LAK gives antimony tetroxide (P4$_2$/mnm) a ΔH$_f$ of -1.35 eV/atom. Measurements on Sb2O4 (phase not stated) find a formation enthalpy of -907.5 kJ/mol (298 K).

MACE-MPA-0 (machine-learned potential) predicts that intermetallic PtNi$_4$Cu$_5$ (P4/mmm) has a ΔH$_f$ of 0.04 eV/atom.

PBEsol gives N2 O2 Sc2 W1 (P$\bar{6}$m2) a ΔH$_f$ of -1.84 eV/atom.

r2SCAN gives ScAl2Sb3 (P-6m2) (remark: doubtful: it includes the strain energy of another functional's geometry) a ΔH$_f$ of -0.27 eV/atom.

PBE gives C2 Hf1 Si1 (R3m) a ΔH$_f$ of -0.06 eV/atom.

PBE gives Li4Cd2PbSn (R-3m) a ΔH$_f$ of -0.30 eV/atom.

WC predicts that Hg1 Pb1 Se1 Te1 (P3m1) has a ΔH$_f$ of -0.18 eV/atom.

PBE predicts that Cd6 S2 Se1 Te3 (Cm) (remark: doubtful: it includes the strain energy of another functional's geometry) has a ΔH$_f$ of -0.50 eV/atom.

PET-OMAD-S (machine-learned potential) predicts that SnTaGe2 (tin tantalum germanide) (P3m1) has a ΔH$_f$ of 0.60 eV/atom.

rev-vdW-DF2 gives manganese nickel tin sulfide (MnNi$_2$SnS$_6$) (Cm) a ΔH$_f$ of -0.44 eV/atom.

rSCAN gives TaNb3As2P2 (Pmm2) (remark: doubtful: it includes the strain energy of another functional's geometry) a ΔH$_f$ of -0.92 eV/atom.

LDA predicts that ordered Si$_{0.5}$Ge$_{0.375}$Sn$_{0.125}$ (Pmm2) has a ΔH$_f$ of 0.05 eV/atom.

r2SCAN predicts that ordered Ga$_{0.2}$Al$_{0.8}$P (R3m) (remark: doubtful: it includes the strain energy of another functional's geometry) has a ΔH$_f$ of -0.70 eV/atom.

PBE predicts that a 2D sheet of Hf1 Se1 Te1 has a ΔH$_f$ of -1.08 eV/atom.

PBE gives Ba2ZrTiO6 (Pmm2) a ΔH$_f$ of -3.22 eV/atom.

vdW-DF-cx predicts that HfAg3 (P63/mmc) (remark: doubtful: it includes the strain energy of another functional's geometry) has a ΔH$_f$ of 0.14 eV/atom.

PET-MAD-S 1.6+D3(BJ) (machine-learned potential) gives ordered AgCl$_{0.25}$I$_{0.75}$ (P3m1) a ΔH$_f$ of -0.46 eV/atom.

WC gives intermetallic Fe$_2$PtNi (Pmmm) (remark: doubtful: it includes the strain energy of another functional's geometry) a ΔH$_f$ of -0.12 eV/atom.

optB88-vdW predicts that wurtzite silicon carbide (remark: doubtful: it includes the strain energy of another functional's geometry) has a ΔH$_f$ of -0.27 eV/atom. Experimentally, SiC (cubic, beta, F-43m) has a formation enthalpy of -65.3 kJ/mol (298.15 K).

MACE-MPA-0+D3(BJ) (machine-learned potential) gives ordered MoS$_{1.5}$Se$_{0.5}$ (P$\bar{3}$m1) (P$\bar{3}$m1 ordering, 5% unlike pairs) a ΔH$_f$ of -0.91 eV/atom.

PBE+D3 gives ordered InSe$_{0.5}$S$_{0.5}$ (R3m) a ΔH$_f$ of -0.56 eV/atom.

PBEsol predicts that ordered Al$_{0.5}$Ga$_{0.5}$As (Ima2) has a ΔH$_f$ of -0.37 eV/atom.

PBE predicts that calcium iron silicide (CaFe$_9$Si$_2$) (I4$_1$/amd) has a ΔH$_f$ of -0.15 eV/atom.

PBE predicts that KLaTi2O6 (P4/mmm) has a ΔH$_f$ of -3.03 eV/atom.

PBE+U gives gadolinium manganese silicide (GdMn$_4$Si$_2$) (Pnnm) a ΔH$_f$ of -0.43 eV/atom.

LDA predicts that Zn4Se3Te (Cm) has a ΔH$_f$ of -0.57 eV/atom.

PBEsol predicts that ruthenium cobalt silicide (RuCo$_2$Si$_6$) (P$\bar{3}$m1) has a ΔH$_f$ of -0.50 eV/atom.

PBE predicts that Ge1 O2 Zn1 (P4/nmm) has a ΔH$_f$ of -1.03 eV/atom.

PBEsol predicts that As1 Ga3 P2 (Imm2) has a ΔH$_f$ of -0.37 eV/atom.

PBEsol predicts that zinc sulfide (P6$_3$/mmc) has a ΔH$_f$ of -0.52 eV/atom. Experiment gives ZnS (phase not stated) a formation enthalpy of -205.6 kJ/mol (298 K).

MACE-MPA-0 (machine-learned potential) predicts that calcium lead tin oxide (CaPbSn$_2$O$_6$) (I$\bar{4}$2m) has a ΔH$_f$ of -1.94 eV/atom.

r2SCAN predicts that intermetallic AuIn$_3$ (P4$_2$/mnm) (remark: doubtful: it includes the strain energy of another functional's geometry) has a ΔH$_f$ of -0.04 eV/atom.